## the coincidence interface of Ru(0001) with Ti(0001), matched at 16:13 surface cells, rotated by 13.9°, Ti strained by 2.2% and 2.2%
r2SCAN+rVV10 results
remark: not checked against measurements; an idealized interface
work of cleaving inside the Ru, leaving its interfacial layer attached: 5.15 J/m^2

## GaAs (space group F-43m), (110)[001] shear loading, all other σ$_{ij}$ = 0
DFT-r2SCAN results
remark: on a k-mesh that may miss the band edges
calculated band gap at 17.5% shear strain: 0.00 eV
calculated band gap at 21% shear strain: 0.00 eV
calculated band gap at 24.5% shear strain: 0.00 eV
calculated band gap at 28% shear strain: 0.00 eV
calculated band gap at 31.5% shear strain: 0.00 eV
calculated band gap at 33.2% shear strain: 0.00 eV

## PtAl (space group P2$_1$3), Pt-on-Al antisite defect (PtAl)
PBEsol + dilute-defect thermodynamics results
remark: not checked against measurements
effective defect formation energy in the stoichiometric compound at low temperature: 1.56 eV

## Ru (space group P6$_3$/mmc), (0001) cleavage through a layer of interstitial F, 3.95 F atoms/nm² (1 per 4 primitive surface cells), charge-neutral supercell, cleaved between atomic layers 2.13 Å apart
PBEsol on rescaled r2SCAN geometries results
remark: not checked against measurements
change in unrelaxed cleavage energy per F atom with respect to the pristine crystal: -4.07 eV
peak cohesive stress in unrelaxed cleavage, approximated by the stress at r2SCAN's peak-stress opening: 26.9 GPa
peak traction change Δσ$_{max}$/σ$_{max}$,0 relative to the pure crystal (estimated at the r²SCAN peak opening): -36.0 %

## the gas-phase reaction Zn(C2H5)Br → Zn(C2H5) + Br
PBE0-D3(BJ) results
remark: not checked against measurements
enthalpy of reaction at 298 K: 391.1 kJ mol⁻¹
entropy change on reaction at a temperature of 298 K and a pressure of 1 bar: 133 J/(mol K)

## an O vacancy holding one H in amorphous In-Ga-Zn oxide (In:Ga:Zn = 2:1:2)
DFT-HSE06 results
remark: a learned potential made the glass; not checked against measurements; leaves out levels buried in the valence band; some of its traps are shallow in r2SCAN, and may ionise in a larger cell
standard deviation over sites of the occupied Kohn-Sham defect level, charge -1: 0.31 eV

## thermal ALD cycle TiI₄ → purge → AlI₃ → purge → H₂ → purge for Al₃Ti on the Al-terminated (110) surface of Al₃Ti, doses: 10 Pa for 2 s then 100 Pa for 10 s then 100 Pa for 10 s, with 5 s purges
a mean-field microkinetic model on r2SCAN+rVV10//rev-vdW-DF2 (worse than guessing on published processes) results
remark: this model missed its lab check; etching; that may be false, as this functional puts deposition too far uphill; the amount may depend on the film's assumed reach
net number of Al atoms deposited per unit area per cycle at 300 °C: -11 atoms/nm²
net number of Ti atoms deposited per unit area per cycle at 300 °C: -3.7 atoms/nm²
net number of Al atoms deposited per unit area per cycle at 400 °C: -11 atoms/nm²
net number of Ti atoms deposited per unit area per cycle at 400 °C: -3.8 atoms/nm²

## wurtzite AlN (space group P63mc), Hf on Al's site
DFT-HSE06 results
remark: a lower state may be missing; this method missed its lab check on levels
E$_{ZPL}$ (hole capture, initial charge 0): 4.94 eV
Franck-Condon shift d$_{FC}$ for capture of a hole by a center of charge 0: 0.98 eV
average phonon energy ⟨ħω⟩ for hole trapping at a defect of charge 0: 75 meV
Huang–Rhys factor S (lower bound, hole capture, q = 0): 13.2
ΔE$_b$ (classical, nonradiative hole capture, q = 0): 3.98 eV
photoluminescence peak energy for radiative recombination of a valence-band hole with the defect in charge state 0: 3.96 eV